{"formula": "pristine anatase TiO₂(101)", "case": "surface Ti atom (bonded to 4 O, and to F of the adsorbate; 0.8 Å below the adsorbate-free surface's top heavy atom) beside reacted MoF6 (split into F5Mo (on O and Ti) and F (on Ti)), surface concentration Γ = 0.86 nm⁻²", "xc": "r²SCAN ΔSCF on r²SCAN+rVV10 geometries", "remark": "its lab check passed, but had no case like this; other products may be lower; less sure, as electrons probably drifted into a level that the hole pulls down; less sure for a transition metal in a compound", "Ti 2p3/2 BE shift from the substrate signal [eV]": 0.15, "final-state contribution to the Ti 2p3/2 core-level shift relative to the substrate peak [eV]": 0.38}
{"formula": "TiN(111) with a mixed O/OH termination (O:OH = 2:1) filling all sites of the next N layer", "case": "surface Ti atom (bonded to 3 O, and to O of the adsorbate; 0.6 Å above the adsorbate-free surface's top heavy atom) beside intact adsorbed OH, surface concentration Γ = 1.08 nm⁻²", "xc": "r²SCAN ΔSCF on r²SCAN+rVV10 geometries", "remark": "its lab check passed, but had no case like this; an idealized termination; at best metastable, as a reacted form is lower; a bond of the surface opens", "Ti 2p3/2 BE shift from the substrate signal [eV]": 1.26, "initial-state Ti 2p3/2 chemical shift referenced to the substrate signal [eV]": 1.45, "final-state contribution to the Ti 2p3/2 core-level shift relative to the substrate peak [eV]": -0.19}